Calculated properties

Formula & Space group & System & Theory & Remark & Result & expt. \\
\hline
H$_{2}$Mg$_{2}$SiO$_{5}$ & Imm2, #44 & - & MACE-MPA-0 (machine-learned potential) & - & G$_{Hill}$ 26.66 GPa; Young's modulus (Voigt–Reuss–Hill average) 70.83 GPa; Voigt-Reuss-Hill Poisson ratio ν$_{VRH}$ 0.329; longitudinal wave velocity of the polycrystalline aggregate 6.906 km s⁻¹; S-wave velocity of the polycrystalline material 3.490 km s⁻¹; Debye temperature from elastic wave velocities 508.2 K & - \\
In$_{4}$PAs$_{3}$ & Pc, #7 & - & MACE-MPA-0 (machine-learned potential) & - & G$_{Hill}$ 22.69 GPa; Young's modulus (Voigt–Reuss–Hill average) 60.09 GPa; Voigt-Reuss-Hill Poisson ratio ν$_{VRH}$ 0.325; Vickers hardness H$_{V}$ from an empirical formula 3.426 GPa; longitudinal wave velocity of the polycrystalline aggregate 4.120 km s⁻¹; S-wave velocity of the polycrystalline material 2.100 km s⁻¹ & - \\
MoSSe & P3m1, #156 & - & rev-vdW-DF2 & - & G$_{Hill}$ 32.39 GPa; Young's modulus (Voigt–Reuss–Hill average) 79.89 GPa; elastic modulus C$_{11}$ 179.4 GPa; elastic modulus C$_{12}$ 8.23 GPa; elastic modulus C$_{13}$ 29.18 GPa; elastic modulus C$_{33}$ 42.84 GPa & - \\
scandium selenide (ScSe) & Fm$\bar{3}$m, #225 & on the lattice of YSe & PET-OMat-S (machine-learned potential) & - & G$_{Hill}$ 18.99 GPa; Young's modulus (Voigt–Reuss–Hill average) 48.98 GPa; elastic modulus C$_{11}$ 78.29 GPa; elastic modulus C$_{12}$ 19.11 GPa; elastic modulus C$_{44}$ 14.00 GPa; Voigt-Reuss-Hill Poisson ratio ν$_{VRH}$ 0.290 & - \\
Nb2AsP & Imm2 & - & DFT-PBE & - & G$_{Hill}$ 100.3 GPa; Young's modulus (Voigt–Reuss–Hill average) 252.5 GPa & - \\
hafnium nitride (HfN) & P6$_{3}$/mmc, #194 & - & SevenNet-0 (machine-learned potential) & - & G$_{Hill}$ 108.5 GPa; Young's modulus (Voigt–Reuss–Hill average) 287.4 GPa; total energy with respect to the NaCl-type structure 18.89 meV per atom; Voigt-Reuss-Hill Poisson ratio ν$_{VRH}$ 0.325; longitudinal wave velocity of the polycrystalline aggregate 5.528 km s⁻¹; S-wave velocity of the polycrystalline material 2.818 km s⁻¹ & HfN (Fm-3m): Young's modulus 420 GPa (ceramic, 298 K, 5% porosity); HfN (cubic, Fm-3m): shear modulus 202 GPa, Poisson's ratio 0.25 \\
Ag2S & Cmcm & - & PBEsol+U & doubtful: it relaxed to a cell whose proportions differ from the given one's by over 8% & G$_{Hill}$ 9.41 GPa; Young's modulus (Voigt–Reuss–Hill average) 25.76 GPa; Voigt-Reuss-Hill Poisson ratio ν$_{VRH}$ 0.368; longitudinal wave velocity of the polycrystalline aggregate 2.529 km s⁻¹; S-wave velocity of the polycrystalline material 1.155 km s⁻¹ & - \\
lead hafnium titanium oxide (Pb$_{2}$HfTiO$_{6}$) & Imm2, #44 & - & MACE-MPA-0 (machine-learned potential) & - & G$_{Hill}$ 49.94 GPa; Young's modulus (Voigt–Reuss–Hill average) 131.0 GPa; Voigt-Reuss-Hill Poisson ratio ν$_{VRH}$ 0.312; longitudinal wave velocity of the polycrystalline aggregate 4.535 km s⁻¹; S-wave velocity of the polycrystalline material 2.371 km s⁻¹; Debye temperature from elastic wave velocities 329.4 K & - \\
cadmium mercury telluride (CdHgTe$_{2}$) & Cm, #8 & - & DFT-r2SCAN & - & G$_{Hill}$ 13.79 GPa; Young's modulus (Voigt–Reuss–Hill average) 37.11 GPa; Voigt-Reuss-Hill Poisson ratio ν$_{VRH}$ 0.346; longitudinal wave velocity of the polycrystalline aggregate 2.963 km s⁻¹; S-wave velocity of the polycrystalline material 1.438 km s⁻¹ & - \\
magnesium mercury selenide (MgHgSe$_{2}$) & P3m1, #156 & - & DFT (LDA) & - & G$_{Hill}$ 14.02 GPa; Young's modulus (Voigt–Reuss–Hill average) 38.67 GPa; elastic modulus C$_{11}$ 74.84 GPa; elastic modulus C$_{12}$ 47.73 GPa; elastic modulus C$_{13}$ 38.48 GPa & - \\
zincblende SiGe & F$\bar{4}$3m, #216 & - & DFT (LDA) & - & G$_{Hill}$ 62.21 GPa; Young's modulus (Voigt–Reuss–Hill average) 150.3 GPa; total-energy difference E − E_Imm2 9.48 meV per atom & - \\
ZrSiN2O & P21 & - & DFT-PBE & - & G$_{Hill}$ 39.13 GPa; Young's modulus (Voigt–Reuss–Hill average) 101.9 GPa; Voigt-Reuss-Hill Poisson ratio ν$_{VRH}$ 0.302; longitudinal wave velocity of the polycrystalline aggregate 6.393 km s⁻¹; S-wave velocity of the polycrystalline material 3.406 km s⁻¹ & - \\
potassium lanthanum tin oxide (KLaSn$_{2}$O$_{6}$) & P4/mmm, #123 & - & DFT-PBEsol & - & G$_{Hill}$ 87.67 GPa; Young's modulus (Voigt–Reuss–Hill average) 221.7 GPa; elastic modulus C$_{11}$ 293.6 GPa; elastic modulus C$_{12}$ 77.24 GPa; elastic modulus C$_{13}$ 92.67 GPa & - \\
BiNbTe4 & Imma & - & PET-OMAD-S (machine-learned potential) & - & G$_{Hill}$ 7.80 GPa; Young's modulus (Voigt–Reuss–Hill average) 20.64 GPa; Voigt-Reuss-Hill Poisson ratio ν$_{VRH}$ 0.324; longitudinal wave velocity of the polycrystalline aggregate 2.075 km s⁻¹; S-wave velocity of the polycrystalline material 1.059 km s⁻¹; Debye temperature from elastic wave velocities 110.9 K & - \\
HfZrGe2O8 & C2/m & - & DFT-PBEsol & - & G$_{Hill}$ 83.90 GPa; Young's modulus (Voigt–Reuss–Hill average) 211.5 GPa; Voigt-Reuss-Hill Poisson ratio ν$_{VRH}$ 0.260; longitudinal wave velocity of the polycrystalline aggregate 6.240 km s⁻¹; S-wave velocity of the polycrystalline material 3.553 km s⁻¹ & - \\
InGa3N3As & Amm2 & - & MACE-MPA-0 (machine-learned potential) & - & G$_{Hill}$ 37.02 GPa; Young's modulus (Voigt–Reuss–Hill average) 97.75 GPa; Voigt-Reuss-Hill Poisson ratio ν$_{VRH}$ 0.320; Vickers hardness H$_{V}$ from an empirical formula 5.590 GPa; longitudinal wave velocity of the polycrystalline aggregate 4.834 km s⁻¹; S-wave velocity of the polycrystalline material 2.486 km s⁻¹ & - \\